crystal; symmetry; case; method; remark; result; experiment
cubic Mg4P6N12S; I-43m; Ag replacing Mg, Ag doping level: 25%; DFT-PBEsol; doubtful: the moment doesn't fit the electron count, so bands are partly filled on this k-mesh; "net spin magnetic moment per cell 0.820 μB; maximum spin magnetic moment on a single atom 0.221 μB"; -
rhombohedral RhLa2; R-3m; -; DFT-PBEsol; doubtful: it relaxed to a cell whose proportions differ from the given one's by over 8%; "second-order elastic constant C13 23.45 GPa; second-order elastic constant C33 21.08 GPa; second-order elastic constant C44 22.42 GPa; Hill-averaged Poisson ratio 0.300; aggregate compressional wave velocity VP 2.519 km/s; transverse acoustic velocity vT in polycrystalline form 1.347 km/s"; -
hexagonal VMoNb2S8; P-6m2; P replacing S (site 2 of 4), 1 of 24 replaced; r²SCAN+D3(BJ)-ATM; doubtful; net spin magnetic moment per cell 8.217 μB; -
In4GaAsSb4; Imm2; (100) surface, 9.0 Å film; DFT-HSE06; -; calculated band gap Eg 1.1 eV; -
tetragonal Ga8RuCo5Fe2; I4/mmm; -; MACE-MPA-0 (machine-learned potential); -; incompressibility 159 GPa; -
tetragonal Hg3CdTe4; P-4m2; -; DFT-HSE06; -; "calculated widest band gap in the vicinity of the Fermi level 0.271 eV; calculated E_gap (HOMO-LUMO) 0.271 eV"; -
ScAuZnIn; F-43m; -; PET-OMat-S (machine-learned potential); -; formation energy from the elements -0.5 eV atom⁻¹; -
L12 Fe3Pt; Pm-3m; Pd substituting for Pt, 1 in 8; DFT-HSE06; doubtful: the cells may be in different spin or electronic states, so their differences needn't come from the stated change; "DOS within ~0.4 eV of EF 0.317 states/eV per atom; spin polarization ratio near the Fermi energy -47.12 %; net spin magnetic moment per cell 77.88 μB; maximum spin magnetic moment on a single atom 3.275 μB"; -
tetragonal ZnPt2MgBa; I-4m2; Au replacing Pt, 1 of 10 replaced; DFT-r2SCAN; -; "a 4.324 Å; length of lattice vector c 11.69 Å; mean distance between the dopant and its 5 nearest neighbours 2.749 Å; volume change per atom 0.999 %"; -
monoclinic TiZr2S6; C2/m; -; HSE06+D3; -; calculated smallest valence-to-conduction band gap at the same k-point 1.489 eV; -
monoclinic Nb2SnBaO8 (100); C2/m; t_film = 4.5 Å; HSE03; doubtful: it includes the strain energy of another functional's geometry; surface energy σ 1.5 J/m^2; -
FePt2Zn; P4/mmm; (110) surface, 3.9 Å film; WC; -; net spin moment 0.9 μ_B/atom; -
PbS2; Pnnm; (010) surface, 10.5 Å film; HISS; -; CBM depth below vacuum 3.1 eV; -
LaRu2GeP; I4mm; (100) surface, 4.1 Å film; SG4; doubtful; DOS within ~0.2 eV of EF 0.879 states/eV per atom; -
rhombohedral silver chloride (11-20); R3m; t_film = 6.3 Å; HISS; -; CBM depth below vacuum 4.1 eV; AgCl (Fm-3m): electron affinity = 3 eV
trigonal Ag7Au2; P-31m; Pt replacing Ag (next to 10 Ag and 2 Au), 1 of 21 replaced; DFT-r2SCAN; doubtful; DOS within ~0.4 eV of EF 0.244 states/eV per atom; -
BaAg2AlSe4; I222; (100) surface, 10.4 Å film; mTASK; doubtful: a label or description may not fit the structure that was computed; work function Φ 5.6 eV; -
cubic Np4SO3; Pm-3m; -; PBEsol+U; -; maximum spin magnetic moment on a single atom 3.397 μB; -
Ga2S2Te; -; Bi substituting for Te in a sheet, 1 in 12; DFT-r2SCAN; -; "a 3.650 Å; geometric thickness (center to center of the outermost atoms) 6.707 Å; mean distance between the dopant and its 6 nearest neighbours 3.185 Å; change in the in-plane area per atom -0.638 %"; -
YRhGe; Pnma; (110) surface, 7.2 Å film; DFT-HSE06; -; DOS within ~0.2 eV of EF 0.392 states/eV per atom; -
cubic Rh6Mn2B (111); Fm-3m; t_film = 8.9 Å; DFT-PBEsol; -; "DOS within ~0.2 eV of EF 1.224 states/eV per atom; spin polarization ratio near the Fermi energy 27.72 %; maximum spin magnetic moment on a single atom 3.917 μB"; -
t-zirconia; -; -; DFT-r2SCAN; -; "calculated widest band gap in the vicinity of the Fermi level 4.572 eV; calculated E_gap (HOMO-LUMO) 4.572 eV"; band gap = 5.8 eV (tetragonal)
cubic Sn2Ir; Fm-3m; Sb replacing Sn, 1 of 16 replaced; DFT-PBEsol; -; energy of substitution 0.1 eV; -
tetragonal Mg4KSb3; P4/mmm; Ca replacing Mg, 1 of 16 replaced; HLE17; -; "calculated widest band gap in the vicinity of the Fermi level 1.371 eV; calculated E_gap (HOMO-LUMO) 1.371 eV"; -